Ba-Sr-Ag-Ga compound BaSrAg2Ga2 (space group No. 164); WC; near-Fermi-level density of states (DOS, window half-width ≈ 0.2 eV) 0.881 states/eV per atom